DFT results

Q: What does PBEsol ΔSCF on r2SCAN+rVV10 geometries give for an N atom (in C10H24MoN3; bonded to 2 C and Mo) of the adsorbed product of the step O-H* + Mo(NtBu)2(NMe2)2 → O-Mo(NtBu)2(NMe2)* + HNMe2 on α-cristobalite SiO<sub>2</sub>(101) slab with single (Q3) silanols at a coverage of 4.9 nm⁻² (coverage 0.61 × 10¹⁴ cm⁻²) (remark: not checked against measurements; the product may have lower forms)?
A: The core-level N 1s binding-energy shift (relative to N bonded to 2 C and Mo in gaseous Mo(NtBu)2(NMe2)2) is 0.86 eV.